Computed values

According to PBEsol, a (10-10) slab of germanium telluride [P6_3/mmc] (7.4 Å thick film) has a mean nearest-neighbor separation of 2.780 Å, a film thickness measured between the outermost atomic centers of 6.050 Å and a minimum nearest-neighbour distance of 2.746 Å. According to r²SCAN, a (001) slab of Ni3Sn4 [C2/m] (15.0 Å thick film) has a mean nearest-neighbor separation of 2.560 Å, a film thickness measured between the outermost atomic centers of 13.19 Å and a minimum nearest-neighbour distance of 2.462 Å. At the PBE level, a (101) slab of ZnIn2 [I4/mcm] (8.7 Å thick film) shows a mean nearest-neighbor separation of 2.878 Å, a film thickness measured between the outermost atomic centers of 7.375 Å and a minimum nearest-neighbour distance of 2.785 Å. According to PBEsol, a (100) slab of VNbO4 [Imm2] (7.9 Å thick film) has a mean nearest-neighbor separation of 1.834 Å, a film thickness measured between the outermost atomic centers of 6.282 Å and a minimum nearest-neighbour distance of 1.801 Å. At the PBEsol level, a (10-10) slab of Sc2InGaO6 [P-3m1] (5.8 Å thick film) shows a mean nearest-neighbor separation of 1.992 Å, a film thickness measured between the outermost atomic centers of 4.827 Å and a minimum nearest-neighbour distance of 1.904 Å. According to PBEsol, a (110) film of HfRu (about 9 Å thick, with Al for the outermost Hf) has a mean nearest-neighbor separation of 2.616 Å, an out-of-plane distance between the outermost atoms of 6.476 Å and a shortest interatomic distance between a substituted site and the remainder of the film of 2.629 Å. At the r²SCAN level, a (100) slab of In5PAs4 [I-4m2] (8.6 Å thick film) shows a mean nearest-neighbor separation of 2.599 Å, a film thickness measured between the outermost atomic centers of 7.089 Å and a minimum nearest-neighbour distance of 2.526 Å. According to r²SCAN, a (11-20) slab of Nb2CSb MAX phase (6.6 Å thick film) has a mean nearest-neighbor separation of 2.311 Å, a film thickness measured between the outermost atomic centers of 5.788 Å and a minimum nearest-neighbour distance of 2.119 Å. According to rev-vdW-DF2, a two-dimensional (2D) nanosheet of MoReSe4 [Cm] (2-layer stack) has a mean nearest-neighbor separation of 2.522 Å, an out-of-plane distance between the outermost atoms of 10.15 Å and a mean interlayer spacing ⟨d⟩ of 6.567 Å. According to PBEsol, the (100) surface of WPtPd [Imm2] (4.1 Å film) has a mean nearest-neighbor separation of 2.600 Å, a film thickness measured between the outermost atomic centers of 2.710 Å and a minimum nearest-neighbour distance of 2.306 Å. According to PBEsol, a (001) slab of rutile-type vanadium(II) fluoride (8.1 Å thick film) has a mean nearest-neighbor separation of 2.010 Å, a film thickness measured between the outermost atomic centers of 6.306 Å and a minimum nearest-neighbour distance of 1.986 Å. According to PBE, a film, in (110) orientation, of LiAg (t ≈ 11 Å, outermost Li atoms replaced with Y) has a mean nearest-neighbor separation of 2.745 Å, an out-of-plane distance between the outermost atoms of 10.57 Å and a shortest interatomic distance between a substituted site and the remainder of the film of 2.926 Å.